At the r2SCAN+rVV10 level, In–Sn–Zr–O glass (19.8 at.% In, 11.4 at.% Sn, 5.5 at.% Zr and 63.4 at.% O) (remark: a learned potential made the glass) shows a mass density of 6.537 g cm⁻³, a Young's modulus E of 112 GPa, an average cation coordination of 5.85, an average bond length of 2.126 angstrom and an E_form of -2.08 eV atom⁻¹.
According to r2SCAN with HSE06's shift, amorphous Al70Ba30 oxide (remark: a learned potential made the glass) has a computed Tauc gap of 5.53 eV and a n (λ = 633 nm) of 1.694.
According to r²SCAN, MoTiN glass (atomic ratio Mo:Ti:N = 47:20:33) (remark: a learned potential made the glass) has a mass density of 7.759 g cm⁻³, an average coordination number Z of 10.2, an average bond length of 2.618 angstrom and an E_form of -0.495 eV atom⁻¹.
According to r²SCAN, Zr–Si–La–Hf–O glass (11.1 at.% Zr, 9.7 at.% Si, 7.6 at.% La, 6.2 at.% Hf and 65.4 at.% O) (remark: a learned potential made the glass) has a zero-frequency dielectric constant of 15.9.
According to r2SCAN with HSE06's shift, Al–Ge–Hf–O glass (13.5 at.% Al, 12.5 at.% Ge, 9.6 at.% Hf and 64.4 at.% O) (remark: a learned potential made the glass) has a computed Tauc gap of 4.96 eV and a n (λ = 633 nm) of 1.818.
At the r2SCAN+rVV10 level, GaGeTeSe glass (atomic ratio Ga:Ge:Te:Se = 30:8:54:8) (remark: a learned potential made the glass) shows a mass density of 5.308 g cm⁻³, a Young's modulus E of 28.0 GPa, an average coordination number Z of 3.07, an average bond length of 2.647 angstrom and an E_form of -0.242 eV atom⁻¹.
At the r2SCAN with HSE06's shift level, GeAsS glass (atomic ratio Ge:As:S = 19:49:32) (remark: a learned potential made the glass) shows a n (λ = 1550 nm) of 3.119.
At the r2SCAN with HSE06's shift level, amorphous Si91Ca9 oxynitride with 12% N (remark: a learned potential made the glass) shows a computed Tauc gap of 6.18 eV and a n (λ = 633 nm) of 1.569.
At the r2SCAN with HSE06's shift level, Al–Y–Si–O–N glass (25.5 at.% Al, 11 at.% Y, 5.9 at.% Si, 39.1 at.% O and 18.4 at.% N) (remark: a learned potential made the glass) shows a computed Tauc gap of 4.73 eV and a n (λ = 633 nm) of 1.913.
According to r2SCAN with HSE06's shift, amorphous Hf52Ta48 oxide (remark: a learned potential made the glass) has a computed Tauc gap of 4.70 eV and a n (λ = 633 nm) of 2.143.
According to r2SCAN with HSE06's shift, Al–Nb–O glass (31.6 at.% Al, 6 at.% Nb and 62.4 at.% O) (remark: a learned potential made the glass) has a computed Tauc gap of 4.55 eV and a n (λ = 633 nm) of 1.822.
At the r²SCAN level, Zn–Zr–Ga–O glass (28.1 at.% Zn, 12.1 at.% Zr, 3 at.% Ga and 56.8 at.% O) (remark: a learned potential made the glass) shows a zero-frequency dielectric constant of 16.8.
According to r2SCAN+rVV10, amorphous Ta52Si28Hf20 oxide (remark: a learned potential made the glass) has a mass density of 6.377 g cm⁻³, a Young's modulus E of 86.5 GPa, an average cation coordination of 5.16, an average bond length of 1.905 angstrom and an E_form of -3.12 eV atom⁻¹.
According to r2SCAN+rVV10, amorphous Hf53Zr47 oxynitride with 39% N (remark: a learned potential made the glass) has a mass density of 7.788 g cm⁻³, a Young's modulus E of 150 GPa, an average cation coordination of 6.02, an average bond length of 2.144 angstrom and an E_form of -2.86 eV atom⁻¹.
At the r2SCAN+rVV10 level, Si–Mg–O glass (32 at.% Si, 2 at.% Mg and 66 at.% O) (remark: a learned potential made the glass) shows a mass density of 2.193 g cm⁻³, a Young's modulus E of 65.5 GPa, an average cation coordination of 4.00, an average bond length of 1.641 angstrom and an E_form of -2.96 eV atom⁻¹.
According to r2SCAN+rVV10, amorphous C47B24H18N11 at 2.899 g/cm³ (remark: a learned potential made the glass) has a Young's modulus E of 503 GPa, an average coordination number Z of 3.87, an average bond length of 1.537 angstrom, an E_form of 0.229 eV atom⁻¹ and a pressure of 29 GPa.